## GaTaC₂ (R3m, No. 160)
SCAN results
theoretical band gap: 0.74 eV